Computed values

According to PET-OMAD-S (machine-learned potential), a neutral C vacancy (V_C) (next to 2 Hf and 4 Nb) in C2Hf4N3Nb (space group I4mm) (50-site supercell, all Δμ = 0 relative to the elemental phases) has an energy of formation of 0.84 eV.
At the PET-OMAD-S (machine-learned potential) level, AuIr2Si2 (space group I4/mmm) shows a stiffness matrix element C44 of 98.53 GPa, a ν_H of 0.331, a polycrystalline longitudinal sound velocity of 4.668 km/s, a shear sound speed (polycrystalline) of 2.347 km/s and a Debye temperature derived from elastic moduli of 317.6 K.